Calculated properties

With LAK on r2SCAN geometries, we obtain for a Ga atom (bonded to 4 O at 1.80 to 1.88 Å) in low-density amorphous InGaZnO₄ (4.75 g/cm³) (defect-free, quenched sample 3) (remark: such values missed their lab check; a learned potential made the glass) a ⁷¹Ga quadrupolar coupling constant C_Q of -11.8 MHz.